When Na2Be2PAs (P-6m2) is calculated with N12, the static dielectric constant ε<sub>0</sub> is 11.7.

We ran DFT (LDA) on AlAu<sub>2</sub>Sr (R-3m) and found that its formation energy per atom is -0.67 eV per atom.